{"formula": "cubic CdO(110)", "sg": "F-43m", "case": "10.9 Å thick", "xc": "r²SCAN+D4", "calculated smallest valence-to-conduction band gap at the same k-point [eV]": 0.683, "observed": "CdO (Fm-3m): smallest direct gap 2.29 eV (polycrystal, optical, degenerate n-type, annealed at 1000 C, Burstein-shifted, photocurrent spectroscopy)"}
{"formula": "gamma-CuTi(001)", "case": "5.8 Å thick", "xc": "DFT-PBEsol", "surface formation energy [J/m^2]": 2.89}
{"formula": "WMoP2As2", "sg": "Cm", "case": "Te substituting for As (5-fold site), 25% Te", "xc": "DFT (r2SCAN)", "a [Å]": 11.63, "unit-cell parameter b [Å]": 3.225, "unit-cell parameter c [Å]": 5.321, "average distance from the dopant site to its 5 nearest neighbors [Å]": 2.674, "relative variation of the volume per atom [%]": 4.364}
{"formula": "tetragonal Ga3CuLa", "sg": "I4mm", "case": "neutral La monovacancy, supercell of 25 atoms", "xc": "DFT (r2SCAN)", "average outward displacement of the defect's nearest neighbors [Å]": -0.038, "largest displacement of a host atom [Å]": 0.106}
{"formula": "diamond cubic Si(111)", "case": "H-terminated 12.5 Å slab", "xc": "HSE06@PBE", "calculated smallest valence-to-conduction band gap at the same k-point [eV]": 2.451, "observed": "bulk Si (Fd-3m): smallest direct gap 3.4 eV (300 K)"}
{"formula": "tetragonal VHfO4(110)", "sg": "I41md", "case": "7.1 Å thick", "xc": "DFT-PBE", "magnetic moment [μB per atom]": 0.17}
{"formula": "GaAl4P5", "sg": "Cm", "case": "neutral Al vacancy (site 3 of 4), 30-atom cell, from the pure elements", "xc": "PET-OMat-S (machine-learned potential)", "ΔEf [eV]": 5.15}
{"formula": "orthorhombic Mo2W(001)", "sg": "Fmmm", "case": "6.7 Å thick", "xc": "PW91", "surface formation energy [J/m^2]": 2.98}
{"formula": "cubic W(110)", "sg": "Im-3m", "case": "9.0 Å thick", "xc": "DFT-PBE", "remark": "doubtful: it includes the strain energy of another functional's geometry", "surface formation energy [J/m^2]": 3.30, "observed": "W (Im-3m): mean surface energy 2.9 J/m²"}
{"formula": "trigonal MoSi3C4(11-20)", "sg": "P3m1", "case": "4.7 Å thick", "xc": "vdW-DF-C09", "average DOS within approximately ±0.2 eV of the Fermi level [states/eV per atom]": 0.303}
{"formula": "AlCu2InO4", "sg": "P-3m1", "case": "neutral O vacancy (next to 3 Al and 1 Cu), 32-atom cell", "xc": "DFT (r2SCAN)", "calculated widest band gap in the vicinity of the Fermi level [eV]": 0.804, "calculated energy gap between occupied and unoccupied states [eV]": 0.804}
{"formula": "orthorhombic ZnHg2Te3(010)", "sg": "Imm2", "case": "13.3 Å thick", "xc": "DFT (r2SCAN)", "surface formation energy [J/m^2]": 0.16}
{"formula": "hexagonal NiSe", "xc": "DFT (LDA)", "a [Å]": 3.621, "unit-cell parameter c [Å]": 5.041, "ρ [g/cm3]": 7.987, "⟨dNN⟩ [Å]": 2.441, "minimum nearest-neighbour distance [Å]": 2.441, "observed": "a = 3.624, c = 5.288 Å (sederholmite (β), Ni deficient), density 7.2 g/cm³ (hexagonal, 298 K)"}
{"formula": "GaAlN2", "sg": "P3m1", "case": "Si substituting for Al (site 2 of 3), 1 in 12", "xc": "DFT-PBEsol", "substitution energy [eV]": 2.43}
{"formula": "Sn2ZrS6", "case": "neutral Sn monovacancy in a sheet, 27-atom host supercell, chemical potentials taken from the elemental phases", "xc": "DFT (r2SCAN)", "ΔEf [eV]": 3.47}
{"formula": "Ti", "sg": "Fm-3m", "case": "(001) surface, 6.1 Å film", "xc": "revPBE", "work function φ [eV]": 3.77, "observed": "Ti (hcp, P63/mmc): work function 4.33 eV"}
{"formula": "zinc blende GaAs(110)", "sg": "F-43m", "case": "4.1 Å thick", "xc": "DFT-PBEsol", "electron affinity [eV]": 3.59, "observed": "electron affinity 4.07 eV (single crystal, (110) face, photoelectric threshold minus gap)"}
{"formula": "rhombohedral TaTiC2(10-10)", "sg": "R-3m", "case": "5.4 Å thick", "xc": "PET-OMAD-S (machine-learned potential)", "surface formation energy [J/m^2]": 4.14}
{"formula": "rhombohedral AlInP2(11-20)", "sg": "R3m", "case": "9.9 Å thick", "xc": "DFT-PBE", "remark": "doubtful: it includes the strain energy of another functional's geometry", "surface formation energy [J/m^2]": 0.69}
{"formula": "2H-WS2", "xc": "r²SCAN+rVV10", "formation energy from the elements [eV atom⁻¹]": -0.98, "observed": "formation enthalpy -259.41 kJ/mol (298 K)"}
{"formula": "CoSi2", "case": "slab cut parallel to the (111) plane, ~9 Å thick, outermost Si replaced by V", "xc": "DFT-PBE", "remark": "doubtful", "average DOS within approximately ±0.2 eV of the Fermi level [states/eV per atom]": 0.484}
{"formula": "monoclinic GaInSe2", "sg": "C2/m", "xc": "RPBE+D3", "harmonic mean of the directional hole effective masses [mₑ]": 0.274}
{"formula": "monoclinic PdTeSe(001)", "sg": "C2/m", "case": "11.5 Å thick", "xc": "DFT (LDA)", "work function φ [eV]": 5.45}
{"formula": "Al4P2AsSb", "sg": "Pm", "xc": "DFT-PBE", "a [Å]": 7.026, "unit-cell parameter b [Å]": 4.058, "unit-cell parameter c [Å]": 7.038, "β angle of the conventional unit cell [deg]": 109.4}
{"formula": "tetragonal CaSrTe2(110)", "sg": "P4/mmm", "case": "9.7 Å thick", "xc": "HSE06@PBE", "calculated smallest valence-to-conduction band gap at the same k-point [eV]": 2.737}
{"formula": "orthorhombic Mg3NP", "sg": "Pnma", "case": "neutral H interstitial, supercell of 40 atoms", "xc": "DFT-PBE", "largest displacement of a host atom [Å]": 0.476}
{"formula": "tetragonal Zr3N4", "sg": "I41/amd", "case": "substitutional C impurity at the N site, substitution level 1/16", "xc": "AM05", "calculated energy gap between occupied and unoccupied states [eV]": 0.000}
{"formula": "tetragonal Al4CuRu", "sg": "P4/mmm", "xc": "DFT (r2SCAN)", "average DOS within approximately ±0.4 eV of the Fermi level [states/eV per atom]": 0.340}
{"formula": "alpha-Al(110)", "case": "9.9 Å thick", "xc": "DFT-PBEsol", "average DOS within approximately ±0.2 eV of the Fermi level [states/eV per atom]": 0.514}
{"formula": "tetragonal CuLaBaBO5", "sg": "P4bm", "case": "substitutional In impurity at the Cu site, substitution level 1/4", "xc": "r²SCAN+D3(BJ)", "average DOS within approximately ±0.4 eV of the Fermi level [states/eV per atom]": 0.045}
{"formula": "rutile MgF2(001)", "sg": "P42/mnm", "case": "4.6 Å thick", "xc": "DFT-PBEsol", "⟨dNN⟩ [Å]": 1.899, "extent of the slab's atomic coordinates along the surface normal [Å]": 3.084, "minimum nearest-neighbour distance [Å]": 1.880}
{"formula": "tetragonal CaS", "sg": "I4/mmm", "case": "neutral S monovacancy, 32-atom supercell at -1.5% equibiaxial strain parallel to (001), Ca-rich growth conditions", "xc": "DFT-PBE", "ΔEf [eV]": 0.41}